Simulation summary

TiNbGeC in No. 187 / r²SCAN / mean imaginary dielectric constant ε₂ due to interband transitions at wavelengths of 800 to 2500 nm: 31
Pu$_{2}$Rh$_{3}$As in No. 166 / r²SCAN / average Bader volume per Pu atom: 18.9 Å^3 / average Bader volume per Rh atom: 17.3 Å^3 / average Bader volume per As atom: 16.2 Å^3
C16H14ClNO3S in P1 / r2SCAN+rVV10 / effective mass of electrons: 7.20 m_0
Ta$_{2}$Be$_{3}$Al in No. 194 / r²SCAN / imaginary part of the dielectric constant due to interband transitions at 3 eV: 16 / imaginary part of the dielectric constant due to interband transitions at 5 eV: 9.2